Relaxed structures from a DFT study of these cases:
- P on Si's site with added H near the interface of nitrided SiO2 on the polar faces of 4H-SiC
- P on Si's site near the interface of nitrided SiO2 on the polar faces of 4H-SiC

They can include metastable forms and reference structures, such as a clean host or a free molecule. Learned potentials proposed many of the starting structures, and made any amorphous part.

A periodic cell (C83H4N13O62PSi121, charge +3, net moment 1 μB), relaxed in r2SCAN:
284
Lattice="11.0972 0 0 -0.4268 11.089 0 -0.4669 -0.38 26.8402" pbc="T T T"
C 7.979 0.705 0.542
C 2.018 2.059 0.713
C 6.321 6.511 0.745
C 3.268 7.264 0.661
C 0.22 7.927 0.662
C 10.12 2.941 0.792
N 4.998 1.378 0.924
C 1.205 5.048 0.861
N 8.377 8.787 0.891
N 5.4 9.572 0.866
N 2.447 10.257 0.941
N 10.538 10.971 0.899
N 7.085 3.609 0.97
N 4.182 4.278 0.972
N 9.237 5.826 1.007
Si 7.102 10.018 1.244
Si 9.717 1.141 1.3
Si 6.674 1.903 1.346
Si 5.027 7.876 1.286
Si 1.993 8.583 1.337
Si 10.042 9.302 1.291
Si 1.569 0.334 1.355
Si 3.747 2.583 1.358
Si 0.753 3.324 1.422
Si 8.766 4.132 1.425
Si 5.828 4.768 1.434
Si 2.932 5.492 1.426
Si 8.047 7.082 1.405
Si 4.137 10.77 1.36
Si -0.167 6.233 1.463
C 1.574 0.376 3.249
C 9.68 1.131 3.209
C 6.704 1.855 3.241
C 4.981 7.769 3.191
C 1.993 8.49 3.219
C 10.126 9.231 3.206
C 7.123 10.026 3.18
C 4.138 10.733 3.249
C 3.706 2.589 3.259
C 0.738 3.33 3.292
C 8.823 4.086 3.296
C 5.847 4.825 3.301
C 2.874 5.559 3.293
C -0.127 6.283 3.314
C 7.968 7.054 3.279
Si 8.829 10.49 3.838
Si 6.272 0.143 3.875
Si 3.282 0.871 3.89
Si 0.292 1.604 3.881
Si 8.399 2.352 3.884
Si 5.418 3.086 3.897
Si 2.445 3.823 3.911
Si 10.538 4.554 3.918
Si 7.547 5.323 3.919
Si 4.574 6.057 3.902
Si 1.584 6.779 3.903
Si 9.684 7.532 3.902
Si 6.695 8.3 3.858
Si 3.708 9.014 3.867
Si 0.716 9.744 3.87
C 8.831 10.474 5.749
C 6.272 0.135 5.78
C 3.285 0.87 5.787
C 0.294 1.602 5.776
C 8.406 2.347 5.781
C 5.426 3.09 5.789
C 2.441 3.83 5.798
C 10.542 4.564 5.801
C 7.55 5.32 5.802
C 4.572 6.06 5.793
C 1.581 6.787 5.795
C 9.68 7.531 5.79
C 6.686 8.279 5.769
C 3.705 9.001 5.772
C 0.722 9.73 5.769
Si 1.578 0.368 6.388
Si 9.684 1.107 6.385
Si 6.701 1.857 6.41
Si 3.723 2.597 6.407
Si 0.731 3.33 6.402
Si 8.827 4.079 6.401
Si 5.845 4.819 6.417
Si 2.87 5.558 6.411
Si -0.134 6.296 6.403
Si 7.97 7.043 6.412
Si 4.987 7.778 6.414
Si 2.003 8.506 6.413
Si 10.11 9.251 6.399
Si 7.122 9.994 6.399
Si 4.138 10.727 6.406
C 1.579 0.361 8.277
C 9.682 1.101 8.271
C 6.7 1.859 8.306
C 3.726 2.601 8.293
C 0.729 3.332 8.291
C 8.82 4.084 8.279
C 5.84 4.819 8.312
C 2.87 5.56 8.299
C -0.14 6.302 8.286
C 7.973 7.042 8.313
C 4.985 7.775 8.314
C 2 8.507 8.32
C 10.113 9.255 8.302
C 7.122 9.991 8.302
C 4.137 10.725 8.31
Si -0.125 -0.108 8.913
Si 7.979 0.627 8.927
Si 4.993 1.365 8.934
Si 2.029 2.077 8.878
Si 10.086 2.835 8.861
Si 7.123 3.59 8.931
Si 4.138 4.324 8.946
Si 1.157 5.088 8.886
Si 9.259 5.799 8.924
Si 6.265 6.542 8.94
Si 0.286 8.014 8.932
Si 8.406 8.768 8.93
Si 5.417 9.492 8.941
Si 2.429 10.233 8.934
Si 3.281 7.276 8.951
C 10.079 2.831 10.719
C -0.117 -0.101 10.836
C 7.982 0.631 10.834
C 4.987 1.366 10.838
C 2.038 2.063 10.755
C 7.129 3.596 10.833
C 1.157 5.097 10.758
C 9.263 5.797 10.835
C 6.267 6.543 10.845
C 8.413 8.777 10.843
C 4.136 4.326 10.866
C 3.269 7.271 10.88
C 0.275 8.01 10.858
C 5.412 9.483 10.852
C 2.424 10.227 10.862
Si 0.721 3.327 11.155
Si 1.583 0.386 11.445
Si 9.697 1.144 11.43
Si 6.694 1.873 11.443
Si 8.854 4.059 11.433
Si 7.982 7.042 11.433
Si 1.975 8.501 11.45
Si 10.118 9.275 11.433
Si 3.699 2.596 11.464
Si 5.856 4.819 11.48
Si 2.834 5.535 11.492
Si -0.131 6.263 11.475
Si 4.983 7.752 11.492
Si 7.117 10.001 11.456
Si 4.145 10.729 11.455
C 0.732 3.305 12.887
C 9.718 1.166 13.339
C 6.676 1.883 13.317
C 7.996 7.064 13.306
C 3.667 2.599 13.386
C 8.892 4.046 13.36
C 5.892 4.832 13.403
C 2.81 5.512 13.443
C -0.137 6.239 13.448
C 4.952 7.724 13.423
C 1.923 8.529 13.398
C 10.163 9.316 13.411
C 7.122 10.003 13.353
C 4.143 10.714 13.358
C 1.578 0.357 13.531
Si 0.322 1.837 13.92
Si 8.392 2.36 13.938
Si 2.2 3.728 13.911
Si -0.392 4.362 13.907
Si 7.653 5.325 13.928
Si 3.705 9.003 13.933
Si 6.266 0.166 13.965
Si 3.356 0.879 14.03
Si 5.416 3.125 14.009
Si 9.675 7.552 13.956
Si 6.694 8.264 13.985
P 0.713 9.745 13.956
Si 8.794 10.575 13.969
Si 4.545 5.96 14.073
Si 1.54 6.715 14.09
C 0.716 3.287 15.217
O 7.952 5.45 15.541
H 6.709 8.25 15.467
O 8.391 2.188 15.575
O 3.5 8.955 15.561
O 8.566 10.741 15.603
N 6.299 0.411 15.707
O 3.629 0.942 15.659
O 4.527 5.685 15.712
N 9.518 7.775 15.667
N 5.361 3.105 15.765
N 0.741 9.531 15.82
N 1.59 6.845 15.87
Si 7.92 0.761 16.225
H 0.914 10.468 16.206
Si 5.056 1.468 16.326
H 0.69 3.262 16.306
Si 2.228 8.373 16.34
Si 8.968 6.309 16.448
O 10.354 5.464 16.72
Si 5.013 4.506 16.756
Si 10.372 8.758 16.757
Si 0.589 6.272 17.223
O 6.14 5.197 17.703
O 8.217 6.819 17.747
O 0.031 7.728 17.736
O 7.915 0.874 17.797
O 9.763 9.759 17.83
O 4.902 1.526 17.934
O 3.924 3.947 17.853
O 2.586 8.469 17.86
Si 6.874 6.37 18.542
O 1.171 5.69 18.621
O 5.953 7.693 18.7
O 0.316 0.66 18.82
Si 4.009 2.612 18.791
O 2.525 2.013 18.997
Si 7.617 0.409 19.315
Si 10.02 10.515 19.258
Si 2.479 8.881 19.427
O 2.09 10.446 19.396
O 6.036 10.354 19.351
Si 1.738 0.768 19.613
O 9.012 -0.21 19.812
Si 5.553 8.848 19.773
O 7.457 5.824 19.932
O 3.96 8.783 20.026
O 10.155 6.231 20.123
Si 0.692 6.383 20.065
O 1.433 7.849 20.112
O 7.416 1.765 20.157
O 4.65 2.837 20.239
O -0.364 9.822 20.563
Si 8.814 5.538 20.773
O 8.938 3.915 20.892
O 1.403 0.879 21.2
O 6.251 8.442 21.161
Si 7.931 2.729 21.372
O 1.214 5.643 21.402
Si 5.142 2.632 21.766
O 6.561 3.399 21.941
Si 0.209 10.675 21.855
O 5.436 1.081 22.156
O 8.58 6.181 22.226
O 7.58 10.446 22.165
O 8.673 1.845 22.511
Si 6.604 9.218 22.521
O 10.519 0.024 22.792
O 3.991 3.131 22.768
O 1.271 9.898 22.798
Si 8.967 0.332 23.013
Si 1.31 5.776 23.008
O 5.291 9.81 23.247
O 2.363 6.925 23.44
Si 5.271 0.243 23.532
Si 7.737 6.641 23.505
O 7.336 8.19 23.486
O 1.838 4.376 23.578
O 6.411 5.723 23.675
O -0.084 6.137 23.732
O 3.71 0.231 23.872
Si 3.194 3.661 24.057
Si 2.032 10.363 24.162
O 8.617 0.014 24.579
O 4.592 7.321 24.731
O 6.128 0.871 24.778
O 4.207 4.686 24.802
Si 5.305 5.863 24.829
O 8.65 6.56 24.822
Si 3 7.541 24.775
O 2.562 9.062 24.948
O 1.494 0.13 25.126
O 2.656 2.532 25.085
Si 10.132 6.046 25.079
O -0.057 2.166 25.203
O 8.258 2.377 25.347
Si 7.59 0.873 25.504
O 9.981 4.476 25.464
Si 1.418 1.654 25.673
Si 9.727 2.912 25.809
O 2.525 6.7 26.123
O -0.264 7.162 26.115
O 6.138 5.877 26.217
H 0.784 4.666 26.61

A periodic cell (C83H4N13O62PSi121, charge +1, net moment 1 μB), relaxed in r2SCAN:
284
Lattice="11.0972 0 0 -0.4268 11.089 0 -0.4669 -0.38 26.8402" pbc="T T T"
C 7.98 0.701 0.548
C 2.023 2.058 0.714
C 3.283 7.29 0.699
C 0.205 7.947 0.691
C 10.125 2.938 0.799
C 6.338 6.514 0.758
N 5.001 1.375 0.928
C 1.212 5.056 0.866
N 8.371 8.784 0.891
N 5.402 9.564 0.87
N 2.446 10.247 0.944
N 10.539 10.969 0.9
N 7.091 3.605 0.976
N 4.19 4.282 0.976
N 9.247 5.822 1.011
Si 9.725 1.134 1.307
Si 5.024 7.851 1.281
Si 1.99 8.549 1.335
Si 10.043 9.287 1.296
Si 7.1 10.005 1.254
Si 1.573 0.323 1.358
Si 6.676 1.9 1.353
Si 3.754 2.586 1.362
Si 0.76 3.33 1.425
Si 8.773 4.133 1.432
Si 5.839 4.775 1.436
Si 2.941 5.513 1.425
Si 8.046 7.074 1.405
Si 4.135 10.755 1.361
Si -0.161 6.247 1.467
C 9.68 1.13 3.216
C 6.706 1.853 3.246
C 4.991 7.769 3.202
C 1.989 8.494 3.235
C 10.123 9.235 3.213
C 7.126 10.025 3.188
C 1.575 0.375 3.252
C 3.709 2.588 3.262
C 0.743 3.33 3.295
C 8.828 4.084 3.302
C 5.853 4.824 3.306
C 2.879 5.56 3.297
C -0.122 6.283 3.321
C 7.977 7.053 3.283
C 4.139 10.729 3.252
Si 8.835 10.483 3.844
Si 6.273 0.136 3.876
Si 3.284 0.866 3.889
Si 0.297 1.601 3.883
Si 8.404 2.349 3.888
Si 5.423 3.085 3.898
Si 2.451 3.825 3.912
Si 10.544 4.557 3.921
Si 7.554 5.324 3.921
Si 4.58 6.059 3.904
Si 1.588 6.782 3.907
Si 9.688 7.534 3.904
Si 6.696 8.293 3.859
Si 3.708 9.002 3.862
Si 0.719 9.735 3.872
C 6.274 0.132 5.783
C 3.288 0.868 5.789
C 0.298 1.602 5.78
C 8.409 2.345 5.786
C 5.429 3.087 5.792
C 2.446 3.829 5.802
C 10.547 4.563 5.806
C 7.555 5.318 5.806
C 4.577 6.058 5.797
C 1.586 6.785 5.802
C 9.687 7.531 5.795
C 6.692 8.276 5.774
C 3.709 8.999 5.776
C 0.725 9.731 5.775
C 8.834 10.474 5.756
Si 1.58 0.365 6.392
Si 9.687 1.105 6.388
Si 6.704 1.853 6.412
Si 3.726 2.594 6.409
Si 0.734 3.33 6.405
Si 8.831 4.078 6.404
Si 5.849 4.817 6.417
Si 2.874 5.558 6.415
Si -0.129 6.298 6.407
Si 7.977 7.043 6.413
Si 4.991 7.778 6.415
Si 2.006 8.508 6.415
Si 10.116 9.252 6.404
Si 7.126 9.993 6.4
Si 4.14 10.724 6.406
C 1.584 0.359 8.281
C 9.687 1.099 8.274
C 6.704 1.854 8.31
C 3.732 2.597 8.296
C 0.735 3.331 8.295
C 8.827 4.082 8.284
C 5.846 4.813 8.312
C 2.875 5.558 8.304
C -0.132 6.302 8.292
C 7.981 7.037 8.314
C 4.989 7.771 8.316
C 2.004 8.506 8.322
C 10.119 9.252 8.308
C 7.125 9.988 8.302
C 4.139 10.721 8.312
Si -0.12 -0.11 8.92
Si 7.984 0.622 8.93
Si 4.996 1.358 8.94
Si 2.033 2.075 8.883
Si 10.092 2.831 8.866
Si 7.13 3.584 8.931
Si 4.142 4.321 8.948
Si 1.162 5.087 8.893
Si 9.269 5.798 8.931
Si 6.271 6.538 8.937
Si 0.294 8.014 8.944
Si 8.409 8.765 8.931
Si 5.419 9.49 8.942
Si 2.432 10.229 8.944
Si 3.282 7.276 8.957
C 10.087 2.827 10.722
C -0.112 -0.104 10.834
C 7.988 0.625 10.835
C 4.99 1.355 10.847
C 2.042 2.062 10.755
C 7.14 3.586 10.832
C 1.163 5.096 10.764
C 9.277 5.794 10.844
C 6.274 6.534 10.835
C 8.413 8.771 10.835
C 4.142 4.322 10.867
C 3.269 7.273 10.883
C 0.284 8.009 10.869
C 5.415 9.478 10.85
C 2.426 10.223 10.87
Si 0.729 3.325 11.162
Si 9.705 1.137 11.436
Si 6.7 1.864 11.445
Si 8.866 4.055 11.439
Si 7.988 7.037 11.429
Si 10.117 9.271 11.438
Si 1.588 0.386 11.464
Si 3.702 2.591 11.466
Si 5.868 4.809 11.47
Si 2.839 5.537 11.497
Si -0.114 6.266 11.5
Si 4.989 7.744 11.481
Si 1.979 8.504 11.495
Si 7.119 9.993 11.455
Si 4.143 10.713 11.474
C 0.735 3.309 12.891
C 9.722 1.161 13.345
C 6.683 1.87 13.319
C 8.001 7.055 13.295
C 7.117 9.995 13.349
C 3.673 2.592 13.385
C 8.904 4.041 13.364
C 5.912 4.812 13.387
C 2.818 5.518 13.441
C 4.963 7.707 13.388
C 10.144 9.313 13.37
C 4.138 10.688 13.386
C 1.577 0.366 13.491
C -0.114 6.247 13.486
C 1.918 8.546 13.45
Si 0.337 1.83 13.92
Si 8.4 2.353 13.938
Si 2.206 3.732 13.911
Si -0.376 4.367 13.923
Si 7.669 5.322 13.926
Si 6.26 0.151 13.968
Si 3.342 0.866 14.024
Si 5.421 3.111 14
Si 4.566 5.944 14.019
Si 9.677 7.563 13.953
Si 6.694 8.251 13.969
Si 3.706 8.961 13.986
P 0.661 9.772 14.021
Si 8.793 10.562 13.968
Si 1.572 6.746 14.162
C 0.727 3.279 15.218
H 6.694 8.23 15.45
O 7.968 5.457 15.539
O 8.381 2.189 15.578
N 9.488 7.802 15.65
O 3.674 8.761 15.603
O 8.523 10.735 15.596
N 6.285 0.408 15.711
O 3.614 0.94 15.656
O 4.573 5.668 15.668
N 0.402 9.769 15.677
N 5.362 3.094 15.761
N 1.74 6.742 15.937
Si 7.905 0.76 16.221
H 1.127 10.256 16.203
Si 5.039 1.459 16.32
H 0.709 3.259 16.306
Si 8.993 6.337 16.43
Si 5.027 4.495 16.742
O 10.387 5.501 16.687
Si 3.09 7.667 16.675
Si 10.389 8.835 16.689
Si 0.609 6.338 17.203
O 6.14 5.199 17.696
O 0.023 7.78 17.673
O 7.898 0.887 17.794
O 3.93 3.953 17.843
O 8.244 6.79 17.753
O 2.498 8.645 17.823
O 9.687 9.718 17.848
O 4.882 1.525 17.931
Si 6.896 6.363 18.529
O 1.161 5.752 18.625
O 6 7.705 18.689
O 0.375 0.594 18.759
Si 4.004 2.62 18.787
O 2.516 2.043 19.019
Si 10.027 10.498 19.225
Si 7.641 0.432 19.319
Si 2.491 8.921 19.413
O 6.081 10.352 19.374
O 2.172 10.498 19.547
Si 1.741 0.78 19.623
O 9.062 -0.111 19.822
Si 5.579 8.845 19.769
O 7.451 5.809 19.928
O 3.987 8.753 19.984
O 10.143 6.266 20.131
Si 0.684 6.436 20.062
O 1.441 7.893 20.112
O 7.404 1.791 20.153
O 4.659 2.85 20.232
O -0.372 9.822 20.556
Si 8.813 5.554 20.773
O 8.945 3.928 20.905
O 1.314 0.934 21.189
O 6.248 8.427 21.169
Si 7.931 2.743 21.372
O 1.198 5.689 21.401
Si 5.144 2.646 21.762
Si 0.185 10.691 21.84
O 6.562 3.415 21.942
O 7.573 10.442 22.147
O 5.448 1.099 22.156
O 8.558 6.199 22.22
O 8.665 1.843 22.505
Si 6.598 9.217 22.523
O 10.501 0.003 22.803
O 3.984 3.138 22.757
O 1.274 9.937 22.773
Si 8.952 0.328 23.008
Si 1.292 5.798 23.01
O 5.288 9.824 23.239
Si 5.272 0.257 23.531
O 1.828 4.384 23.547
Si 7.72 6.641 23.509
O 2.345 6.938 23.453
O 7.331 8.198 23.496
O 6.387 5.733 23.664
O -0.107 6.134 23.734
O 3.709 0.256 23.854
Si 3.181 3.675 24.044
Si 2.035 10.378 24.145
O 8.592 0.005 24.569
O 4.588 7.335 24.712
O 6.123 0.878 24.783
O 4.193 4.697 24.785
Si 5.292 5.877 24.834
O 8.629 6.537 24.819
Si 2.99 7.544 24.796
O 2.576 9.082 24.919
O 1.5 0.14 25.116
O 2.643 2.547 25.072
Si 10.12 6.052 25.098
O -0.06 2.162 25.206
O 8.263 2.366 25.349
Si 7.586 0.868 25.516
O 9.975 4.47 25.461
Si 1.418 1.659 25.677
Si 9.727 2.911 25.819
O 2.515 6.721 26.122
O -0.29 7.144 26.122
O 6.131 5.864 26.209
H 0.788 4.683 26.616

A periodic cell (C83H4N13O62PSi121, charge +2), relaxed in r2SCAN:
284
Lattice="11.0972 0 0 -0.4268 11.089 0 -0.4669 -0.38 26.8402" pbc="T T T"
C 7.986 0.701 0.55
C 2.027 2.058 0.716
C 3.289 7.286 0.696
C 0.211 7.947 0.689
C 10.131 2.938 0.798
C 6.344 6.513 0.756
N 5.006 1.375 0.927
C 1.217 5.056 0.866
N 8.376 8.784 0.889
N 5.407 9.564 0.868
N 2.451 10.248 0.944
N 10.544 10.97 0.9
N 7.096 3.605 0.975
N 4.195 4.282 0.975
N 9.252 5.822 1.01
Si 7.105 10.005 1.25
Si 9.73 1.134 1.306
Si 5.03 7.851 1.277
Si 1.996 8.549 1.329
Si 10.048 9.287 1.291
Si 1.578 0.323 1.357
Si 6.681 1.901 1.351
Si 3.758 2.587 1.359
Si 0.765 3.33 1.424
Si 8.778 4.134 1.428
Si 5.843 4.775 1.433
Si 2.946 5.512 1.424
Si 8.051 7.074 1.401
Si 4.14 10.756 1.358
Si -0.156 6.248 1.465
C 9.685 1.131 3.216
C 6.71 1.854 3.246
C 4.995 7.77 3.2
C 1.994 8.494 3.232
C 10.127 9.236 3.212
C 7.13 10.025 3.187
C 1.579 0.376 3.252
C 3.714 2.589 3.261
C 0.747 3.331 3.295
C 8.832 4.085 3.301
C 5.857 4.825 3.305
C 2.884 5.561 3.297
C -0.118 6.284 3.32
C 7.981 7.054 3.281
C 4.143 10.73 3.251
Si 8.839 10.484 3.838
Si 6.278 0.137 3.872
Si 3.288 0.867 3.885
Si 0.301 1.602 3.879
Si 8.408 2.35 3.883
Si 5.427 3.087 3.894
Si 2.454 3.826 3.908
Si 10.548 4.558 3.917
Si 7.558 5.326 3.916
Si 4.584 6.06 3.9
Si 1.593 6.783 3.902
Si 9.691 7.535 3.899
Si 6.7 8.295 3.853
Si 3.712 9.003 3.856
Si 0.723 9.736 3.866
C 6.278 0.134 5.782
C 3.291 0.87 5.788
C 0.301 1.604 5.78
C 8.413 2.348 5.785
C 5.432 3.09 5.791
C 2.448 3.831 5.801
C 10.549 4.564 5.805
C 7.558 5.321 5.806
C 4.58 6.059 5.796
C 1.588 6.786 5.801
C 9.689 7.532 5.795
C 6.696 8.279 5.772
C 3.712 9 5.774
C 0.728 9.733 5.773
C 8.837 10.477 5.755
Si 1.583 0.368 6.384
Si 9.69 1.107 6.382
Si 6.707 1.856 6.405
Si 3.728 2.596 6.402
Si 0.737 3.331 6.4
Si 8.834 4.08 6.397
Si 5.852 4.82 6.411
Si 2.876 5.559 6.407
Si -0.127 6.299 6.399
Si 7.979 7.046 6.406
Si 4.995 7.78 6.406
Si 2.009 8.509 6.406
Si 10.118 9.254 6.395
Si 7.13 9.995 6.393
Si 4.143 10.726 6.398
C 1.585 0.362 8.279
C 9.69 1.103 8.274
C 6.707 1.86 8.307
C 3.732 2.6 8.294
C 0.737 3.333 8.297
C 8.828 4.085 8.283
C 5.847 4.818 8.313
C 2.876 5.559 8.302
C -0.132 6.303 8.291
C 7.981 7.042 8.316
C 4.992 7.774 8.313
C 2.007 8.508 8.321
C 10.12 9.256 8.305
C 7.129 9.991 8.303
C 4.142 10.725 8.309
Si -0.117 -0.107 8.911
Si 7.986 0.628 8.921
Si 4.999 1.365 8.928
Si 2.035 2.076 8.879
Si 10.094 2.835 8.86
Si 7.131 3.59 8.927
Si 4.144 4.323 8.94
Si 1.163 5.089 8.886
Si 9.267 5.8 8.92
Si 6.271 6.542 8.932
Si 3.287 7.276 8.944
Si 0.293 8.017 8.929
Si 8.413 8.769 8.924
Si 5.422 9.493 8.932
Si 2.434 10.234 8.931
C 10.086 2.833 10.723
C -0.11 -0.1 10.838
C 7.989 0.633 10.832
C 4.993 1.366 10.836
C 2.043 2.061 10.759
C 7.137 3.596 10.835
C 1.162 5.098 10.767
C 9.271 5.797 10.842
C 6.273 6.542 10.844
C 8.419 8.777 10.842
C 5.416 9.482 10.847
C 4.143 4.324 10.865
C 3.275 7.27 10.876
C 0.282 8.011 10.862
C 2.429 10.227 10.861
Si 0.729 3.324 11.158
Si 9.706 1.143 11.425
Si 6.7 1.873 11.437
Si 8.862 4.057 11.434
Si 7.987 7.043 11.419
Si 10.126 9.279 11.433
Si 7.121 10.003 11.438
Si 4.148 10.729 11.449
Si 1.59 0.382 11.463
Si 3.704 2.594 11.461
Si 5.862 4.817 11.474
Si 2.844 5.535 11.486
Si -0.123 6.268 11.471
Si 4.985 7.751 11.476
Si 1.984 8.502 11.455
C 0.736 3.303 12.891
C 9.727 1.167 13.339
C 6.684 1.883 13.317
C 7.997 7.063 13.308
C 7.123 10.007 13.337
C 3.674 2.595 13.385
C 8.9 4.045 13.371
C 5.899 4.829 13.402
C 2.82 5.505 13.436
C 4.953 7.72 13.415
C 1.936 8.524 13.387
C 10.164 9.314 13.41
C 4.147 10.714 13.351
C 1.581 0.346 13.53
C -0.129 6.242 13.482
Si 0.344 1.824 13.927
Si 8.4 2.353 13.936
Si 2.21 3.724 13.908
Si -0.381 4.353 13.92
Si 7.655 5.317 13.926
Si 9.684 7.553 13.9
Si 6.678 8.273 13.936
Si 3.703 9.005 13.926
Si 8.801 10.577 13.944
Si 6.263 0.167 13.955
Si 3.35 0.871 14.031
Si 5.42 3.12 14.006
P 0.723 9.724 14.039
Si 4.55 5.955 14.069
Si 1.57 6.718 14.097
C 0.727 3.282 15.221
H 6.721 8.271 15.432
O 7.95 5.464 15.549
O 8.409 2.164 15.575
O 3.517 8.956 15.551
O 8.552 10.696 15.591
N 6.305 0.402 15.701
O 3.645 0.949 15.652
O 4.548 5.681 15.708
N 9.383 7.859 15.714
H 8.476 8.353 15.732
N 0.738 9.414 15.72
N 5.378 3.101 15.765
N 1.657 6.811 15.869
Si 7.922 0.741 16.218
Si 5.062 1.463 16.321
H 0.709 3.254 16.311
Si 2.188 8.431 16.288
Si 8.962 6.263 16.497
O 10.386 5.507 16.652
Si -0.58 8.868 16.735
Si 5.014 4.496 16.752
Si 0.648 6.28 17.192
O 6.138 5.186 17.71
O 0.028 7.718 17.67
O 7.925 0.847 17.79
O 3.923 3.94 17.848
O 8.209 6.795 17.776
O 2.547 8.493 17.821
O 9.837 9.794 17.828
O 4.904 1.523 17.93
O 1.156 5.688 18.612
Si 6.85 6.355 18.569
O 5.941 7.686 18.705
Si 4.007 2.604 18.788
O 0.256 0.738 18.907
O 2.518 2.022 19.001
Si 7.604 0.379 19.304
O 5.995 10.352 19.324
Si 10.018 10.533 19.279
Si 2.44 8.897 19.383
O 2.042 10.46 19.372
Si 1.717 0.791 19.63
Si 5.516 8.851 19.766
O 8.543 10.785 19.789
O 7.438 5.807 19.95
O 3.921 8.786 19.99
O 7.433 1.737 20.145
O 10.134 6.216 20.099
Si 0.673 6.388 20.057
O 1.392 7.863 20.068
O 4.656 2.823 20.233
O -0.364 9.843 20.584
Si 8.809 5.516 20.776
O 8.938 3.891 20.866
O 1.438 0.881 21.23
O 6.211 8.46 21.155
Si 7.933 2.708 21.362
O 1.198 5.673 21.401
Si 5.143 2.623 21.766
O 6.566 3.389 21.918
Si 0.224 10.684 21.878
O 5.452 1.076 22.158
O 8.584 6.143 22.229
O 7.597 10.428 22.163
O 8.67 1.831 22.505
Si 6.605 9.211 22.523
O 10.526 0.037 22.804
O 3.99 3.122 22.758
O 1.276 9.891 22.813
Si 8.969 0.322 23.023
Si 1.302 5.789 23.016
O 5.31 9.815 23.265
O 2.354 6.933 23.447
Si 5.28 0.245 23.544
O 1.841 4.375 23.544
Si 7.734 6.609 23.507
O 7.343 8.162 23.453
O 6.404 5.7 23.665
O -0.097 6.13 23.734
O 3.716 0.236 23.861
Si 3.189 3.662 24.047
Si 2.05 10.356 24.174
O 8.608 0 24.581
O 4.603 7.315 24.695
O 6.133 0.879 24.785
O 4.205 4.678 24.787
Si 5.305 5.857 24.832
O 8.64 6.536 24.819
Si 3.007 7.526 24.796
O 2.6 9.064 24.945
O 1.509 0.127 25.13
O 2.648 2.533 25.07
Si 10.13 6.049 25.1
O -0.054 2.153 25.205
O 8.271 2.365 25.347
Si 7.595 0.868 25.521
O 9.987 4.466 25.46
Si 1.423 1.651 25.68
Si 9.736 2.908 25.818
O 2.534 6.699 26.119
O -0.279 7.142 26.121
O 6.141 5.857 26.209
H 0.794 4.682 26.616
